MoCr4 in I4/m, (100) surface, 6.5 Å film
functional: HSE06 hybrid DFT
remark: doubtful: it includes the strain energy of another functional's geometry
surface energy: 3.7 J/m2

Rb2CuTaS4 in Fddd, orthorhombic, (100)-oriented surface, 6.9-Å-thick slab
functional: DFT (PBEsol)
surface energy: 1.1 J/m2

ReTe2 in Pa-3, cubic, (001)-oriented surface, 9.8-Å-thick slab
functional: vdW-DF2
remark: doubtful: it includes the strain energy of another functional's geometry
surface energy: 0.6 J/m2

PdPS in P2_13, cubic, (001)-oriented surface, 5.8-Å-thick slab
functional: DFT (PBEsol)
surface energy: 0.6 J/m2

Ca2Ga3Al in Cm, monoclinic, (010)-oriented surface, 6.7-Å-thick slab
functional: DFT-LDA
remark: doubtful: it includes the strain energy of another functional's geometry
surface energy: 1.1 J/m2

CuCo2As2O8 in P-1, triclinic, (001)-oriented surface, 18.7-Å-thick slab
functional: CHGNet 0.3.0 (machine-learned potential)
surface energy: 0.2 J/m2

In3PAs2 in P-3m1, trigonal, (10-10)-oriented surface, 13.7-Å-thick slab
functional: MACE-MPA-0 (machine-learned potential)
surface energy: 0.5 J/m2

MgNd2TiO6 in P2_1/c, monoclinic, (010)-oriented surface, 8.4-Å-thick slab
functional: SevenNet-0+D3(BJ) (machine-learned potential)
surface energy: 1.5 J/m2

CdHgZn2Te4 in Cm, (010) surface, 11.1 Å film
functional: r²SCAN+D3(BJ)-ATM
surface energy: 0.3 J/m2

HfTaCN in R-3m, rhombohedral, (11-20)-oriented surface, 7.9-Å-thick slab
functional: vdW-DF2
remark: doubtful: it includes the strain energy of another functional's geometry
surface energy: 2.6 J/m2

Ti2Ga in Cmcm, orthorhombic, (001)-oriented surface, 6.8-Å-thick slab
functional: mBEEF
remark: doubtful: it includes the strain energy of another functional's geometry
surface energy: 1.9 J/m2

Zn2SnAs3 in Cc, (010) surface, 18.3 Å film
functional: r2SCAN meta-GGA
surface energy: 0.7 J/m2

Y2Rh2Zn in C2/c, monoclinic, (010)-oriented surface, 8.0-Å-thick slab
functional: HSE06 hybrid DFT
remark: doubtful: it includes the strain energy of another functional's geometry
surface energy: 1.4 J/m2

Hf2C in Fd-3m, (110) surface, 8.1 Å film
functional: MS-PBEl
remark: doubtful: it includes the strain energy of another functional's geometry
surface energy: 2.9 J/m2

Ba2AgSbO6 in I4/m, (100) surface, 11.2 Å film
functional: r²SCAN+D4
surface energy: 1.2 J/m2

A15 Mo, (001)-oriented surface, 3.1-Å-thick slab
functional: r²SCAN+SOC
surface energy: 3.0 J/m2
experiment: Mo (phase not stated): mean surface energy 2.63 J/m² (at melting point, in vacuum, zero creep)